Calculations on a disordered solid solution of Cu$_{0.492}$Al$_{0.508}$ in Fm$\bar{3}$m with DFT-r2SCAN yield a V/N of 13 Å3/atom.